First-principles data

With DFT (PBEsol), we obtain for MoNiCu₂O₆ in R3 a total magnetic moment per atom of 0.35 Bohr magnetons per atom. With PBE0, we obtain for FeCsF₆ in R3̄m a total magnetic moment per atom of 0.38 Bohr magnetons per atom. With M06-SX, we obtain for InCrTe₄ in P2/m a total magnetic moment per atom of 0.00 Bohr magnetons per atom. Calculations on SnMnTl₂Te₄ in I4̄2m with WC yield a total magnetic moment per atom of 0.00 Bohr magnetons per atom. Calculations on AlAgPtMo in F4̄3m with LDA (VWN) yield a total magnetic moment per atom of 0.21 Bohr magnetons per atom. Calculations on Ba2FeCuO4 in C2/m (at 4.5 GPa) with HISS yield a total magnetic moment per atom of 0.00 Bohr magnetons per atom. With HSE06 hybrid DFT, we obtain for MgMnSe2 in P-4m2 (+1% biaxial strain in the (001) plane) a total magnetic moment per atom of 1.25 Bohr magnetons per atom. With LDA (VWN)+U, we obtain for CrCuSrS₃ in P2₁/m (UUDD spin arrangement) a total magnetic moment per atom of 0.00 Bohr magnetons per atom. With r2SCAN meta-GGA, we obtain for MnPdRhFe in I4̄m2 (P = 6 GPa) (remark: doubtful: it relaxed to a cell whose proportions differ from the given one's by over 8%) a total magnetic moment per atom of 0.10 Bohr magnetons per atom. Calculations on LiLa2FeO6 in R-3 (+0.75% uniaxial strain along [0001]) with mBJ (remark: not the ground state) yield a total magnetic moment per atom of 0.30 Bohr magnetons per atom. With WC, we obtain for CsCl-type UAs a total magnetic moment per atom of 1.30 Bohr magnetons per atom. With HSE06 hybrid DFT, we obtain for Fe3Ir2PdNi6 in Pmm2 (+2.4% biaxial strain in the (001) plane) a total magnetic moment per atom of 1.39 Bohr magnetons per atom. With DFT (PBEsol), we obtain for NiRh₄Sr₂P₃ in P4̄m2 (+2% biaxial strain in (100), no Poisson relaxation) a total magnetic moment per atom of 0.05 Bohr magnetons per atom. With DFT (PBEsol), we obtain for LuVPO in Pmma (-1% biaxial strain in the (100) plane) a total magnetic moment per atom of 0.00 Bohr magnetons per atom. With r2SCAN+rVV10, we obtain for Re₃VTe₈ in R3̄m (lattice parameters set to VMn₃Te₈ values) a total magnetic moment per atom of 0.34 Bohr magnetons per atom. Calculations on Zn₂Co₅Fe in I4/mmm with r2SCAN meta-GGA yield a total magnetic moment per atom of 1.36 Bohr magnetons per atom. Calculations on CrRaS₂ in P4/nmm ((001) plane strained biaxially by +1.5%) with TASK yield a total magnetic moment per atom of 1.00 Bohr magnetons per atom. With HSE06 hybrid DFT, we obtain for Fe₆CN₂ in P3̄1m (P = 15 GPa) a total magnetic moment per atom of 1.60 Bohr magnetons per atom. With SCAN+rVV10, we obtain for Cu₂PbSr₃O₆ in P1 (C2 atomic arrangement) (remark: doubtful) a total magnetic moment per atom of 0.00 Bohr magnetons per atom. Calculations on Al₆CrHf in P4/mmm (120° spiral spin structure) with DFT-LDA yield a total magnetic moment per atom of 0.00 Bohr magnetons per atom. With OFR2, we obtain for FeRu₂LaO₆ in R3 a total magnetic moment per atom of 0.53 Bohr magnetons per atom. With GAM, we obtain for CdSrCrSnO6 in F-43m a total magnetic moment per atom of 0.20 Bohr magnetons per atom. With B3LYP, we obtain for InMnGaF6 in P312 a total magnetic moment per atom of 0.56 Bohr magnetons per atom. With HSE06 hybrid DFT, we obtain for Zn₄AuEr in F4̄3m a total magnetic moment per atom of 0.53 Bohr magnetons per atom.